First-principles data

Task: estimate the DFT (r2SCAN) result for In$_{23.9}$Hf$_{7.1}$Si$_{6.3}$O$_{62.7}$ glass (remark: a learned potential made the glass).
Answer: static relative permittivity ε$_{r}$ 15.7